## Ti2Co6B (Fm-3m), Pt on the Co site, 1 out of 24
DFT (r2SCAN) results
remark: doubtful
N(E) within ~0.4 eV of EF: 0.382 states/eV per atom
spin polarisation in the vicinity of the Fermi level: -46.33 %
total spin magnetic moment of the cell: 10.77 μB
maximum local spin moment: 0.867 μB

## Pd5Sn (R32), (10-10) surface, 5.5 Å film
DFT (r2SCAN) results
average nearest-neighbor distance ⟨dNN⟩: 2.690 Å
geometric slab thickness excluding atomic radii: 4.154 Å
minimum interatomic distance: 2.620 Å

## Sr5Ca2 (C2/c)
DFT (r2SCAN) results
minimum interatomic distance: 4.101 Å

## Al2GeSe (I-42d)
PET-OMAD-S+D3(BJ) (machine-learned potential) results
bulk elastic modulus: 62 GPa

## Ag2CdSnS3Se (Cm)
hybrid DFT (HSE06) results
calculated largest energy gap near the Fermi level: 1.148 eV
calculated highest occupied to lowest unoccupied eigenvalue gap: 1.148 eV

## Pt3TeS2Se3 (P3m1), neutral native Se interstitial, pure-element reservoirs, 36-atom supercell
BEEF-vdW results
remark: doubtful: it includes the strain energy of another functional's geometry
formation energy: 2.63 eV

## Sc3Cu6Ga5 (C2/m), neutral Ga on the Sc site (17-fold site), 28-atom supercell
HISS results
N(E) within ~0.4 eV of EF: 0.324 states/eV per atom

## ScW (001) surface (P4/nmm), t_film = 15.0 Å
DFT (r2SCAN) results
average nearest-neighbor distance ⟨dNN⟩: 2.779 Å
geometric slab thickness excluding atomic radii: 12.43 Å
minimum interatomic distance: 2.678 Å